Simulation summary

r2SCAN-D4//PBE0-D3(BJ) run on gas-phase reaction BH2N(CH3)2 → BN(CH3)2 + H2 (remark: the same calculation in ωB97M-V missed its lab check on main-group barriers) finished: activation enthalpy of an individual reaction step at 298 K = 367.2 kJ/mol